Simulation summary

willemite-II silicon nitride [I$\bar{4}$3d], point defect $\mathrm{Si_{N}}^{×}$, 28 atoms per supercell | GGA-PBE | average outward breathing displacement of the defect's nearest neighbours 0.328 Å | largest displacement of a host atom 0.328 Å
delafossite LaCuO$_2$, point defect $\mathrm{V_{O}}^{×}$, 32 atoms per supercell | GGA-PBEsol | average outward breathing displacement of the defect's nearest neighbours -0.247 Å | largest displacement of a host atom 0.247 Å
AgGaO2 [P3m1], neutral Ag vacancy, 36-atom cell | DFT-LDA | average outward breathing displacement of the defect's nearest neighbours -0.054 Å | largest displacement of a host atom 0.130 Å
Sn3PbTe4 [Pm-3m], neutral Sn-on-Te antisite (next to 2 Pb and 4 Sn), 32-atom cell | r²SCAN | average outward breathing displacement of the defect's nearest neighbours -0.101 Å | largest displacement of a host atom 0.113 Å
TiNbCo$_4$ [F$\bar{4}$3m], point defect $\mathrm{V_{Co}}^{×}$, 24 atoms per supercell | DFT-LDA | average outward breathing displacement of the defect's nearest neighbours -0.055 Å | largest displacement of a host atom 0.133 Å
WSSe [Cm], point defect $\mathrm{S_{Se}}^{×}$ (site 1 of 4), 24 atoms per supercell | PBE+D3(BJ) | average outward breathing displacement of the defect's nearest neighbours -0.024 Å | largest displacement of a host atom 0.024 Å
PdTeSe [P3m1], point defect $\mathrm{V_{Te}}^{×}$, 27 atoms per supercell | DFT-LDA | average outward breathing displacement of the defect's nearest neighbours 0.007 Å | largest displacement of a host atom 0.086 Å
InGa$_3$Al$_2$N$_6$ [Cm], point defect $\mathrm{V_{Al}}^{×}$ (site 1 of 2), 36 atoms per supercell | GGA-PBE | average outward breathing displacement of the defect's nearest neighbours 0.243 Å | largest displacement of a host atom 0.309 Å
NbWMo$_2$S$_8$ [Pmm2], point defect $\mathrm{W_{Mo}}^{×}$ (site 2 of 2), 24 atoms per supercell | PBE+D3(BJ) | average outward breathing displacement of the defect's nearest neighbours 0.001 Å | largest displacement of a host atom 0.005 Å
Sn$_2$GeSeTe$_2$ [P3m1], point defect $\mathrm{V_{Sn}}^{×}$ (next to 6 Te), 24 atoms per supercell | r²SCAN | average outward breathing displacement of the defect's nearest neighbours -0.038 Å | largest displacement of a host atom 0.393 Å
Hf3ZrO8 [I-42m], neutral Zr-on-Hf antisite (site 2 of 2), 48-atom cell | r²SCAN | average outward breathing displacement of the defect's nearest neighbours 0.012 Å | largest displacement of a host atom 0.013 Å
Mg5CdO6 [C2/m], neutral O vacancy (next to 6 Mg), 36-atom cell | GGA-PBE | average outward breathing displacement of the defect's nearest neighbours 0.034 Å | largest displacement of a host atom 0.053 Å
PtTe [R$\bar{3}$m], point defect $\mathrm{Pt_{Te}}^{×}$, 28 atoms per supercell | rev-vdW-DF2 | average outward breathing displacement of the defect's nearest neighbours -0.230 Å | largest displacement of a host atom 0.248 Å
Ti$_2$CN [R$\bar{3}$m], point defect $\mathrm{V_{Ti}}^{×}$, 28 atoms per supercell | r²SCAN | average outward breathing displacement of the defect's nearest neighbours 0.088 Å | largest displacement of a host atom 0.108 Å
Cs6AuCuO2 [P-6m2], neutral Cs vacancy (site 2 of 2), 30-atom cell | GGA-PBEsol | average outward breathing displacement of the defect's nearest neighbours 0.209 Å | largest displacement of a host atom 0.572 Å
In$_2$GaPAs$_2$ [P1], point defect $\mathrm{In_{Ga}}^{×}$ (next to 3 As and 1 P), 24 atoms per supercell | GGA-PBE | average outward breathing displacement of the defect's nearest neighbours 0.121 Å | largest displacement of a host atom 0.150 Å